{"compound": "PtC4N2H16Cl6", "space_group": "Immm", "method": "r2SCAN+rVV10", "D_calc [g/cm³]": 2.17}
{"compound": "Ni₅Se₄O₁₂Br₂", "space_group": "No. 2", "method": "HSE06", "largest absolute integrated magnetization in any Ni atomic sphere [μB]": 1.71}
{"compound": "ZnV₂O₆ (zinc metavanadate)", "space_group": "No. 2", "method": "r2SCAN", "44 component of the elastic stiffness tensor in Voigt notation [GPa]": 55.6, "55 component of the elastic stiffness tensor in Voigt notation [GPa]": 54.5, "66 component of the elastic stiffness tensor in Voigt notation [GPa]": 40.7, "14 component of the elastic stiffness tensor in Voigt notation [GPa]": 4.6, "15 component of the elastic stiffness tensor in Voigt notation [GPa]": -4.8, "16 component of the elastic stiffness tensor in Voigt notation [GPa]": -15.8}
{"compound": "Ba2VO4", "space_group": "Pnma", "method": "r2SCAN+U", "linear pressure coefficient of Eg [meV/GPa]": 2.2, "computed dE_g/d ln V [eV]": -0.14, "computed rate of change of the minimum vertical gap with the natural logarithm of volume [eV]": -0.19, "d ln μ/d ln V of the magnetic moment μ": 0.10, "bulk modulus −V(∂P/∂V) [GPa]": 62.7}
{"compound": "GaInAg", "space_group": "No. 216", "method": "r2SCAN", "remark": "metallic, and in good metals electrons carry most of the heat", "ratio of bulk modulus to shear modulus": 4.83, "longitudinal acoustic velocity [km s⁻¹]": 3.26, "transverse elastic wave velocity vt [km s⁻¹]": 1.31, "mean sound velocity vm [km s⁻¹]": 1.49, "Debye characteristic temperature [K]": 158, "κ_min [W m-1 K-1]": 0.42}
{"compound": "Sn₃Br₅Cl", "space_group": "No. 65", "method": "r2SCAN+rVV10", "volume per atom [Å^3/atom]": 35}
{"compound": "Rh₄Np₃P₄", "space_group": "No. 71", "method": "r2SCAN", "Drude plasma frequency [eV]": 2.03, "r.m.s. Fermi speed [×10⁵ m/s]": 2.31, "ρ0λ product [×10⁻¹⁶ Ω m²]": 30.9, "smallest intraband plasma frequency [eV]": 1.29, "ħω_p (max) [eV]": 2.67, "ρλ product along the best axis [×10⁻¹⁶ Ω m²]": 18.7}
{"compound": "Ga₅Ir₂Sr", "space_group": "No. 71", "method": "r2SCAN", "ΔHf [eV atom⁻¹]": -0.6}
{"compound": "CaLaIn2", "space_group": "P4/mmm", "method": "r2SCAN", "Ca-3d N(EF) per eV per Ca atom": 0.33, "La-5d N(EF) per eV per La atom": 0.84, "La-4f N(EF) per eV per La atom": 0.11, "In-5s N(EF) per eV per In atom": 0.040, "In-5p N(EF) per eV per In atom": 0.42}
{"compound": "NbLi₂O₃", "space_group": "No. 71", "method": "r2SCAN", "abs(CQ) for Nb [MHz]": 22.2, "max. NQR freq. (Nb) [MHz]": 3.55}
{"compound": "Ba2PdSn2", "space_group": "C2/m", "method": "r2SCAN", "⟨V_Bader⟩(Ba) [Å³]": 30.8, "⟨V_Bader⟩(Pd) [Å³]": 27.6, "⟨V_Bader⟩(Sn) [Å³]": 37.9}
{"compound": "Ti2MoCo", "space_group": "Fm-3m", "method": "r2SCAN", "remark": "metallic, and in good metals electrons carry most of the heat", "ratio of bulk modulus to shear modulus": 2.28, "longitudinal acoustic velocity [km s⁻¹]": 6.08, "transverse elastic wave velocity vt [km s⁻¹]": 3.20, "mean sound velocity vm [km s⁻¹]": 3.58, "Debye characteristic temperature [K]": 440, "κ_min [W m-1 K-1]": 1.2}